## 2H-CrSe2, ε_biax = -1% in the (0001) plane
r²SCAN+rVV10 results
remark: without LO-TO splitting
highest phonon wavenumber at q = 0 (without LO–TO splitting): 411 cm-1

## TaRbCs2Se8 (space group I-42m)
r²SCAN results
remark: without LO-TO splitting
highest phonon wavenumber at q = 0 (without LO–TO splitting): 299 cm-1

## BaSbCl (space group Cc), ε_[010] = +1%, uniaxial
GGA-PBE results
remark: without LO-TO splitting
highest phonon wavenumber at q = 0 (without LO–TO splitting): 116 cm-1

## B27 TiSi, ε_[001] = +3%, uniaxial
r²SCAN results
remark: without LO-TO splitting
highest phonon wavenumber at q = 0 (without LO–TO splitting): 458 cm-1